Computed values

[r2SCAN] HP2-silicon(IV) sulfide, Cu substitutional on Si (CuSi) (site 2 of 3), 1/12 substitution (remark: doubtful): total magnetic moment per cell = 0.111 Bohr magnetons, maximum local spin moment = 0.031 Bohr magnetons
[rVV10] β-arsenic(III) telluride, Mn substitutional on As (MnAs), 1/14 substitution: total magnetic moment per cell = 4 Bohr magnetons, maximum local spin moment = 3.686 Bohr magnetons